Relaxed structures from a DFT study of Hf on Al's site in Ga7AlAs8 (F-43m)

They can include metastable forms and reference structures, such as a clean host or a free molecule. Learned potentials proposed many of the starting structures, and made any amorphous part.

A periodic cell (Al3As32Ga28Hf, net moment 1 μB), relaxed in HSE06 with forces of up to 0.10 eV/Å left:
64
Lattice="0 11.3396 0 -11.3396 0 0 0 0 11.3396" pbc="T T T"
Al -0.001 5.667 0.001
As -7.085 1.407 1.401
As -1.419 1.419 1.408
As -9.934 4.248 1.396
As -4.247 4.258 1.415
As -7.083 7.083 1.419
As -1.397 7.098 1.398
As -9.913 9.922 1.408
As -4.242 9.936 1.399
Ga -2.83 0.003 2.83
Ga -5.65 2.804 2.807
Ga 0.001 2.832 2.826
Ga -8.538 5.672 2.809
Ga -2.792 5.67 2.804
Ga -11.332 8.51 2.826
Ga -5.667 8.534 2.805
Ga -8.5 11.337 2.831
As -9.953 1.384 4.239
As -7.18 4.149 4.173
As -1.407 4.247 4.247
As -9.928 7.093 4.25
As -4.172 7.154 4.182
As -7.086 9.921 4.249
As -1.401 9.934 4.238
As -4.244 1.413 4.254
Hf -5.699 5.656 5.646
Ga -8.556 2.781 5.661
Ga -2.796 2.803 5.679
Ga -11.338 5.668 5.665
Ga -8.536 8.534 5.677
Ga -2.798 8.531 5.665
Ga -5.669 11.338 5.664
Al -0.006 11.327 5.667
As -7.086 1.416 7.081
As -1.386 1.397 7.093
As -4.168 4.2 7.141
As -9.922 4.25 7.082
As -1.405 7.091 7.085
As -9.94 9.944 7.093
As -4.242 9.929 7.079
As -7.151 7.165 7.164
Ga -8.502 0.006 8.503
Ga -2.831 0.005 8.504
Ga -11.325 2.832 8.506
Ga -5.666 2.817 8.517
Ga -8.535 5.673 8.533
Ga -2.797 5.67 8.529
Ga -11.336 8.507 8.507
Ga -5.65 8.535 8.528
As -9.916 1.415 9.926
As -4.252 1.408 9.929
As -1.392 4.245 9.933
As -7.082 4.256 9.917
As -9.94 7.089 9.94
As -4.25 7.082 9.919
As -7.088 9.934 9.929
As -1.416 9.925 9.921
Ga -11.337 -0.001 11.338
Ga -8.498 2.838 11.333
Ga -2.835 2.839 11.333
Ga -5.667 5.671 11.338
Ga -8.498 8.498 11.336
Ga -2.833 8.503 11.332
Al -5.668 11.338 11.336

A periodic cell (Al3As32Ga28Hf, charge -1, net moment 2 μB), relaxed in HSE06 with forces of up to 0.13 eV/Å left:
64
Lattice="0 11.3396 0 -11.3396 0 0 0 0 11.3396" pbc="T T T"
As -7.075 1.389 1.379
As -1.406 1.409 1.402
As -9.925 4.238 1.374
As -4.247 4.237 1.406
As -7.08 7.071 1.403
As -1.387 7.088 1.385
As -9.91 9.91 1.401
As -4.227 9.925 1.382
Ga -11.328 2.831 2.819
Ga -5.682 2.799 2.813
Ga -8.517 5.636 2.808
Ga -2.788 5.659 2.786
Ga -11.318 8.486 2.826
Ga -5.657 8.526 2.787
Ga -8.488 11.327 2.819
Ga -2.829 11.336 2.824
As -4.137 7.178 4.132
As -9.938 1.38 4.226
As -4.243 1.406 4.241
As -7.139 4.18 4.191
As -1.405 4.237 4.243
As -9.906 7.072 4.242
As -7.082 9.906 4.242
As -1.388 9.927 4.223
Ga -8.524 2.79 5.636
Hf -5.617 5.677 5.615
Ga -2.814 2.799 5.677
Ga -11.328 5.659 5.657
Ga -8.517 8.502 5.68
Ga -2.793 8.527 5.653
Al -11.333 11.321 5.653
Ga -5.662 11.327 5.655
As -7.075 1.41 7.074
As -1.381 1.389 7.07
As -9.905 4.239 7.068
As -4.192 4.178 7.136
As -7.126 7.116 7.12
As -1.41 7.072 7.077
As -9.928 9.937 7.074
As -4.247 9.91 7.076
Ga -11.321 2.824 8.486
Ga -5.642 2.794 8.522
Ga -2.812 5.636 8.516
Ga -8.521 5.677 8.511
Ga -11.325 8.489 8.484
Ga -5.684 8.502 8.51
Ga -8.492 11.335 8.491
Ga -2.822 11.327 8.483
As -9.911 1.407 9.906
As -4.231 1.38 9.93
As -7.079 4.244 9.9
As -1.379 4.236 9.923
As -9.933 7.08 9.933
As -4.246 7.074 9.903
As -7.075 9.936 9.925
As -1.402 9.908 9.903
Ga -8.49 2.823 11.316
Ga -2.826 2.83 11.325
Al -11.333 5.657 11.328
Ga -5.659 5.657 11.323
Ga -8.489 8.492 11.324
Ga -2.828 8.486 11.313
Ga -11.329 11.329 11.324
Al -5.657 11.323 11.329

A periodic cell (Al3As32Ga28Hf, net moment 1 μB), relaxed in HSE06 with forces of up to 0.16 eV/Å left:
64
Lattice="0 11.3396 0 -11.3396 0 0 0 0 11.3396" pbc="T T T"
Ga -5.665 5.667 -0.001
Al -5.667 11.325 0.005
As -7.094 1.394 1.381
As -1.41 1.418 1.417
As -9.932 4.247 1.391
As -4.249 4.244 1.408
As -7.089 7.092 1.405
As -1.397 7.095 1.393
As -9.923 9.921 1.415
As -4.236 9.935 1.399
Ga -8.505 0.004 2.824
Ga -2.832 0.005 2.829
Ga -11.329 2.837 2.831
Ga -5.686 2.801 2.795
Ga -8.529 5.671 2.799
Ga -2.805 5.669 2.787
Ga -5.668 8.536 2.792
Ga 0.001 8.504 2.831
As -9.928 1.405 4.249
As -4.256 1.415 4.244
As -7.145 4.196 4.17
As -1.414 4.256 4.241
As -9.923 7.084 4.246
As -4.176 7.163 4.165
As -7.083 9.929 4.238
As -1.4 9.94 4.242
Ga -2.801 2.798 5.647
Ga -8.529 8.534 5.648
Ga -8.521 2.814 5.667
Hf -5.641 5.655 5.696
Ga 0 5.669 5.666
Ga -2.805 8.54 5.668
Al -11.334 11.337 5.667
Ga -5.665 11.335 5.666
As -7.08 1.414 7.085
As -1.4 1.4 7.086
As -9.921 4.253 7.083
As -1.417 7.086 7.083
As -7.165 7.164 7.149
As -9.927 9.934 7.086
As -4.252 9.921 7.089
As -4.162 4.141 7.186
Ga -8.505 0.007 8.501
Ga -11.337 2.836 8.498
Ga -8.534 5.671 8.534
Ga -2.805 5.675 8.54
Ga -11.333 8.5 8.497
Ga -5.684 8.533 8.536
Ga -2.832 11.334 8.501
Ga -5.662 2.778 8.557
As -9.926 1.416 9.916
As -7.082 4.249 9.922
As -1.398 4.246 9.937
As -9.936 7.091 9.938
As -4.252 7.091 9.926
As -7.094 9.947 9.938
As -1.409 9.92 9.915
As -4.24 1.381 9.953
Ga -8.507 2.832 11.325
Ga -2.83 2.83 11.338
Al 0.001 5.668 11.337
Ga -8.507 8.511 11.333
Ga -2.829 8.508 11.33
Ga -11.338 11.338 11.337

A periodic cell (Al3As32Ga28Hf, charge -1), relaxed in HSE06:
64
Lattice="0 11.3396 0 -11.3396 0 0 0 0 11.3396" pbc="T T T"
Ga -5.667 5.693 0
Ga -2.823 8.518 0.007
Al -5.665 11.328 0.03
As -7.092 1.419 1.397
As -1.419 1.417 1.415
As -9.963 4.275 1.369
As -4.238 4.268 1.398
As -7.101 7.118 1.389
As -1.403 7.091 1.399
As -9.923 9.898 1.381
As -4.254 9.915 1.435
Ga -2.839 0.006 2.837
Ga -11.332 2.835 2.813
Ga -5.659 2.829 2.787
Ga -8.542 5.689 2.76
Ga -2.822 5.688 2.816
Ga -5.667 8.484 2.844
Ga -0.011 8.517 2.821
Ga -8.507 11.314 2.779
As -7.198 4.176 4.133
As -9.967 1.33 4.19
As -1.403 4.269 4.232
As -9.922 7.104 4.237
As -7.08 9.947 4.224
As -4.257 1.434 4.254
As -4.275 7.032 4.267
As -1.441 9.912 4.252
Ga -8.591 2.767 5.602
Ga -8.567 8.614 5.634
Ga -5.68 0.014 5.675
Ga -2.788 2.827 5.653
Ga -0.005 5.693 5.662
Ga -2.853 8.481 5.663
Al -0.035 11.324 5.662
Hf -5.882 5.582 5.885
As -9.972 4.209 7.027
As -1.4 1.417 7.089
As -7.082 1.456 7.075
As -1.393 7.118 7.096
As -4.229 9.948 7.076
As -9.976 9.956 7.104
As -4.129 4.177 7.196
As -7.186 7.377 7.186
Ga -7.767 4.942 7.757
Ga -8.483 0.007 8.48
Ga -11.335 2.844 8.515
Ga -2.759 5.69 8.543
Ga -2.784 11.315 8.503
Ga -5.611 2.773 8.58
Ga -11.253 8.432 8.592
Ga -5.637 8.617 8.567
As -9.76 6.925 9.753
As -9.915 1.411 9.911
As -4.24 7.104 9.92
As -1.384 9.9 9.919
As -4.197 1.334 9.958
As -7.034 4.212 9.964
As -1.371 4.274 9.964
As -7.109 9.957 9.974
Ga -8.598 8.43 11.248
Ga -8.517 2.844 11.33
Ga -2.82 2.834 11.327
Al -11.27 5.789 11.269
Ga -11.338 11.338 11.335

A periodic cell (Al3As32Ga28Hf, net moment 1 μB), relaxed in DD-RSH-CAM with forces of up to 0.18 eV/Å left:
64
Lattice="0 11.3396 0 -11.3396 0 0 0 0 11.3396" pbc="T T T"
Al -0.001 5.667 0.003
As -7.084 1.405 1.399
As -1.418 1.419 1.407
As -9.935 4.25 1.394
As -4.247 4.259 1.415
As -7.081 7.084 1.419
As -1.395 7.097 1.395
As -9.913 9.922 1.407
As -4.242 9.939 1.396
Ga -2.83 0.005 2.83
Ga -5.648 2.801 2.806
Ga -0.001 2.833 2.826
Ga -8.539 5.676 2.808
Ga -2.79 5.668 2.803
Ga -11.329 8.51 2.827
Ga -5.668 8.538 2.804
Ga -8.5 11.336 2.83
As -9.959 1.378 4.239
As -7.188 4.141 4.17
As -1.409 4.246 4.248
As -4.17 7.159 4.181
As -7.087 9.921 4.25
As -1.399 9.937 4.238
As -4.245 1.412 4.254
As -9.928 7.093 4.251
Hf -5.7 5.653 5.639
Ga -8.562 2.775 5.664
Ga -2.796 2.8 5.678
Ga -11.337 5.668 5.665
Ga -8.538 8.536 5.678
Ga -2.795 8.535 5.668
Ga -5.669 11.338 5.664
Al -0.008 11.325 5.667
As -7.085 1.416 7.081
As -1.382 1.394 7.091
As -4.166 4.2 7.144
As -9.921 4.251 7.082
As -1.404 7.091 7.085
As -9.942 9.949 7.092
As -4.243 9.93 7.08
As -7.148 7.168 7.164
Ga -8.502 0.008 8.504
Ga -2.83 0.004 8.504
Ga -11.323 2.832 8.506
Ga -5.666 2.815 8.52
Ga -8.535 5.672 8.533
Ga -2.795 5.673 8.532
Ga -11.336 8.508 8.507
Ga -5.65 8.539 8.531
As -9.917 1.415 9.926
As -4.254 1.404 9.933
As -1.389 4.246 9.935
As -7.081 4.256 9.917
As -9.943 7.086 9.942
As -4.252 7.082 9.918
As -7.087 9.939 9.933
As -1.416 9.924 9.921
Ga -11.337 -0.001 11.337
Ga -8.498 2.838 11.331
Ga -2.836 2.839 11.334
Ga -5.667 5.671 11.338
Ga -8.497 8.497 11.336
Ga -2.834 8.502 11.33
Al -5.668 11.338 11.338

A periodic cell (Al3As32Ga28Hf, charge -1, net moment 2 μB), relaxed in DD-RSH-CAM with forces of up to 0.15 eV/Å left:
64
Lattice="0 11.3396 0 -11.3396 0 0 0 0 11.3396" pbc="T T T"
As -7.074 1.388 1.375
As -1.406 1.409 1.401
As -9.926 4.24 1.371
As -4.248 4.237 1.406
As -7.08 7.07 1.403
As -1.384 7.088 1.381
As -9.91 9.911 1.401
As -4.227 9.928 1.38
Ga -2.829 -0.001 2.824
Ga -11.329 2.831 2.819
Ga -5.68 2.796 2.811
Ga -8.52 5.639 2.807
Ga -2.784 5.656 2.782
Ga -11.317 8.486 2.826
Ga -5.661 8.529 2.784
Ga -8.489 11.327 2.819
As -4.131 7.184 4.126
As -9.943 1.375 4.227
As -4.244 1.406 4.241
As -7.143 4.175 4.188
As -1.405 4.237 4.245
As -9.906 7.072 4.242
As -7.083 9.907 4.243
As -1.386 9.93 4.223
Ga -8.529 2.786 5.638
Hf -5.614 5.679 5.612
Ga -2.812 2.796 5.675
Ga -11.328 5.66 5.656
Ga -8.52 8.503 5.678
Ga -2.79 8.529 5.656
Al -11.334 11.32 5.653
Ga -5.662 11.327 5.655
As -7.075 1.41 7.073
As -1.377 1.387 7.069
As -9.906 4.24 7.068
As -4.189 4.174 7.14
As -7.129 7.119 7.124
As -1.41 7.071 7.077
As -9.929 9.94 7.073
As -4.247 9.91 7.077
Ga -11.32 2.824 8.487
Ga -5.644 2.79 8.527
Ga -2.81 5.639 8.518
Ga -8.524 5.675 8.514
Ga -11.325 8.489 8.484
Ga -5.682 8.504 8.513
Ga -8.492 11.336 8.491
Ga -2.821 11.326 8.483
As -9.911 1.407 9.906
As -4.232 1.375 9.935
As -7.078 4.245 9.901
As -1.377 4.239 9.925
As -9.937 7.079 9.937
As -4.246 7.074 9.902
As -7.073 9.938 9.927
As -1.402 9.908 9.903
Ga -8.491 2.823 11.315
Ga -2.826 2.831 11.326
Al -11.333 5.656 11.329
Ga -5.659 5.657 11.322
Ga -8.489 8.492 11.324
Ga -2.828 8.486 11.311
Ga -11.328 11.329 11.323
Al -5.657 11.322 11.33

A periodic cell (Al3As32Ga28Hf, net moment 1 μB), relaxed in DD-RSH-CAM:
64
Lattice="0 11.3396 0 -11.3396 0 0 0 0 11.3396" pbc="T T T"
Al -0.001 5.668 0.001
Al -5.667 11.325 0.008
As -7.088 1.394 1.381
As -1.409 1.419 1.417
As -4.251 4.244 1.409
As -9.932 4.251 1.389
As -7.087 7.091 1.405
As -1.398 7.092 1.394
As -9.922 9.921 1.416
As -4.239 9.937 1.397
Ga -8.504 0.006 2.827
Ga -2.832 0.005 2.83
Ga -11.329 2.838 2.833
Ga -5.685 2.804 2.8
Ga -8.528 5.673 2.801
Ga -2.809 5.668 2.791
Ga -11.337 8.501 2.833
Ga -5.669 8.534 2.794
As -4.256 1.414 4.244
As -7.136 4.207 4.176
As -1.414 4.256 4.243
As -9.92 7.082 4.25
As -4.185 7.157 4.171
As -7.082 9.929 4.24
As -1.399 9.939 4.244
As -9.931 1.403 4.255
Ga -2.806 2.801 5.647
Ga -8.526 8.532 5.65
Ga -8.518 2.818 5.664
Hf -5.636 5.654 5.696
Ga 0 5.668 5.667
Ga -2.809 8.536 5.667
Al -11.336 11.335 5.666
Ga -5.665 11.336 5.668
As -7.082 1.416 7.084
As -1.398 1.4 7.079
As -9.918 4.254 7.082
As -1.418 7.086 7.082
As -7.155 7.155 7.138
As -9.93 9.938 7.081
As -4.253 9.92 7.088
As -4.172 4.146 7.181
Ga -8.503 0.006 8.501
Ga -11.338 2.837 8.497
Ga -8.531 5.672 8.529
Ga -2.809 5.676 8.537
Ga -11.332 8.498 8.496
Ga -5.685 8.53 8.532
Ga -2.834 11.337 8.499
Ga -5.664 2.778 8.556
As -9.926 1.417 9.914
As -7.083 4.251 9.919
As -1.396 4.253 9.938
As -9.939 7.084 9.941
As -4.253 7.092 9.925
As -7.088 9.949 9.941
As -1.41 9.92 9.911
As -4.244 1.378 9.958
Ga -8.505 2.832 11.324
Ga -2.83 2.832 11.337
Ga -5.666 5.667 11.338
Ga -8.506 8.509 11.333
Ga -2.829 8.507 11.329
Ga -11.338 11.338 11.336

A periodic cell (Al3As32Ga28Hf, charge -1), relaxed in DD-RSH-CAM with forces of up to 0.17 eV/Å left:
64
Lattice="0 11.3396 0 -11.3396 0 0 0 0 11.3396" pbc="T T T"
Ga -5.667 5.699 0.004
Ga -2.822 8.518 0.006
Al -5.666 11.327 0.031
As -7.091 1.417 1.394
As -1.419 1.418 1.414
As -9.97 4.28 1.363
As -4.237 4.27 1.397
As -7.104 7.123 1.387
As -1.394 7.089 1.391
As -9.921 9.893 1.376
As -4.255 9.918 1.432
Ga -2.84 0.008 2.837
Ga -11.332 2.836 2.813
Ga -5.657 2.828 2.785
Ga -8.545 5.692 2.755
Ga -2.817 5.689 2.811
Ga -5.667 8.485 2.843
Ga -0.01 8.517 2.82
Ga -8.508 11.311 2.778
As -7.203 4.176 4.129
As -9.97 1.327 4.192
As -1.402 4.271 4.231
As -9.921 7.103 4.236
As -7.079 9.945 4.226
As -4.258 1.434 4.255
As -4.274 7.031 4.265
As -1.439 9.914 4.253
Ga -8.597 2.772 5.607
Ga -8.574 8.615 5.635
Ga -5.682 0.015 5.678
Ga -2.785 2.827 5.651
Ga -0.009 5.698 5.662
Ga -2.852 8.48 5.663
Al -0.036 11.323 5.663
Hf -5.875 5.584 5.879
As -9.982 4.216 7.032
As -1.397 1.415 7.088
As -7.082 1.463 7.076
As -1.391 7.123 7.099
As -4.231 9.946 7.075
As -9.982 9.958 7.107
As -4.123 4.176 7.201
As -7.193 7.377 7.194
Ga -7.777 4.943 7.767
Ga -8.481 0.008 8.478
Ga -11.337 2.843 8.52
Ga -2.753 5.693 8.546
Ga -2.783 11.311 8.504
Ga -5.617 2.778 8.586
Ga -11.243 8.421 8.599
Ga -5.638 8.618 8.573
As -9.738 6.895 9.731
As -9.915 1.407 9.911
As -4.238 7.104 9.919
As -1.379 9.895 9.916
As -4.2 1.331 9.96
As -7.039 4.22 9.974
As -1.365 4.279 9.971
As -7.112 9.958 9.981
Ga -8.605 8.419 11.238
Ga -8.523 2.843 11.331
Ga -2.82 2.835 11.327
Al -11.261 5.795 11.26
Ga 0 11.336 11.336

A periodic cell (Al3As32Ga28Hf, charge +1), relaxed in DD-RSH-CAM:
64
Lattice="0 11.3396 0 -11.3396 0 0 0 0 11.3396" pbc="T T T"
Ga -8.511 2.824 0.002
Ga -2.833 2.827 -0.001
Ga -5.671 5.664 0.007
Al -0.013 5.668 0.003
Ga -8.506 8.498 0.004
Ga -2.826 8.506 0.002
Al -5.671 11.336 0.002
Ga 0 11.332 0.007
As -7.092 1.397 1.403
As -1.414 1.415 1.417
As -9.945 4.243 1.396
As -4.245 4.25 1.416
As -7.081 7.088 1.418
As -1.401 7.093 1.407
As -9.917 9.918 1.421
As -4.239 9.941 1.398
Ga -11.335 2.824 2.837
Ga -5.642 2.788 2.795
Ga -8.551 5.689 2.789
Ga -2.8 5.659 2.804
Ga -11.332 8.502 2.836
Ga -5.67 8.541 2.798
Ga -8.506 11.335 2.84
Ga -2.826 11.337 2.833
As -7.166 4.172 4.16
As -1.407 4.253 4.246
As -4.212 7.124 4.215
As -1.401 9.932 4.245
As -9.942 1.391 4.26
As -4.253 1.398 4.254
As -9.93 7.08 4.26
As -7.081 9.921 4.251
Ga -2.796 2.795 5.638
Ga -8.551 8.55 5.65
Ga -8.543 2.791 5.688
Hf -5.711 5.633 5.705
Ga -0.001 5.664 5.675
Ga -2.799 8.535 5.68
Ga -5.671 11.332 5.675
Al -0.013 11.335 5.671
As -7.091 1.405 7.091
As -1.407 1.406 7.093
As -9.926 4.246 7.093
As -1.407 7.093 7.086
As -9.945 9.943 7.096
As -4.245 9.923 7.089
As -4.164 4.184 7.155
As -7.165 7.178 7.166
Ga -2.833 0 8.512
Ga -11.337 2.825 8.514
Ga -5.69 2.801 8.538
Ga -8.543 5.651 8.548
Ga -2.796 5.702 8.543
Ga -11.335 8.501 8.515
Ga -8.51 11.337 8.515
Ga -5.641 8.543 8.551
As -9.927 1.409 9.93
As -4.258 1.403 9.937
As -7.091 4.248 9.934
As -1.407 4.247 9.933
As -9.942 7.078 9.948
As -4.253 7.085 9.942
As -7.092 9.935 9.942
As -1.414 9.922 9.923
